HSE06@PBE gives a nanosheet of tellurium monoiodide (-0.75% biaxial strain in its plane) an E_vac − E_CBM of 4.29 eV.